DFT results

With DD-PBE0 on HSE06 geometries, we obtain for an interstitial H atom neighboring Ba incorporated on the Hf sublattice in monoclinic hafnium oxide (space group P2₁/c) (charge 0, spin 1/2, about C1 symmetry, nucleus: O with 3 Hf at 2.05 to 2.12 Å, 2.65 Å from the atom with the most spin) (remark: this charge is never the stable one) an a_iso(¹⁷O) of -6.45 MHz, a ¹⁷O dipolar hyperfine coupling T (A∥ = a_iso + 2T) of -4.42 MHz, a ¹⁷O nuclear quadrupole coupling e²Qq/h of -0.69 MHz and an integrated spin magnetization in the atom's Voronoi volume of 0.025 electrons.